DFT results

LDA run on RhAl (space group P6_3/mmc) (remark: doubtful) finished: average Fermi velocity = 4.830 10⁵ m/s